Calculated properties

| Formula | Case | Theory | Remark | Result |
|---|---|---|---|---|
| W segregant at the N-terminated Rh(111)/WC-type TaN(0001) coincidence interface | solute in place of Rh, 0.9 Å away from the interface plane, areal density one solute per 1.00 nm², 16:13 cell matching, rotation angle 13.9°, TaN in-plane strains of 1.5% and 1.5% | r²SCAN | not checked against measurements; an idealized interface, with no sites tried inside the TaN | impurity segregation energy with respect to the substitutional position in bulk Rh (negative = attractive) -0.11 eV |
| fcc Rh Σ3(111)[1-10] symmetrical tilt grain boundary with Mo solute | 0.75 nm² per solute atom | PBEsol | the same calculation in r2SCAN missed its lab check | ΔE<sub>seg</sub> for the most stable segregation site, bulk Rh substitutional reference (negative = attractive) -0.06 eV |